Computed values

* Si, B on a lattice site adjacent to a Mn interstitial defect, charge 0, spin 2, about Cs symmetry, nucleus: Si with 1 B at 2.08 Å and 3 Si at 2.39 Å, 4.32 Å from the atom with the most spin: DD-PBE0 on HSE06 geometries ∫(ρ↑ − ρ↓) dV over the atom's Voronoi cell 0.013 electrons